Compound, Theory, Work of separation [J/m^2], Shortest film–substrate distance [Å], Interface dipole [eV]
film of rhombohedral Al2O3(0001) on YSF(0001), r²SCAN+rVV10, 1.79, 1.73, -1.73